Crystal  Space group  Method  Optical reflectivity R at 450 nm [%]  Optical reflectivity R at 550 nm [%]  Optical reflectivity R at 633 nm [%]  Optical reflectivity R at 650 nm [%]
GaPd6Sr2Ge  C2/m  r2SCAN  54  50  49  49
AlCuHf  Imma  r2SCAN  42  54  58  60
CdPr  Pm-3m  r2SCAN  48  53  55  55
Ni7SbP2  I4/mmm  r2SCAN  45  51  54  54
CuPt2Rh  Cmmm  r2SCAN  68  74  77  77
W3TaTi  Cm  r2SCAN  52  55  57  58
In9Sr2Ba  R-3m  r2SCAN  67  71  72  72
IrMoP  Pnma  r2SCAN  50  55  56  57
Sr3Ru2Ge7  Cmmm  r2SCAN  50  47  52  54
CaAu5Al  I-4m2  r2SCAN  54  64  65  65
Y3Ca3Si4  Amm2  r2SCAN  46  44  43  43
AuVZr2  P4/mmm  r2SCAN  45  51  54  54